[PBEsol] Ga2ZnSrO5 [C2]: heat of formation = -1.95 eV/atom
[PET-OMAD-S (machine-learned potential)] AlIn2Sb3 [Cm]: heat of formation = 0.01 eV/atom
[r²SCAN+D3(BJ)-ATM] Ag2SbAlSe4 [I-4] (remark: doubtful: it includes the strain energy of another functional's geometry): heat of formation = -0.36 eV/atom
[SCAN] CrAl2 [P6/mmm]: heat of formation = 0.03 eV/atom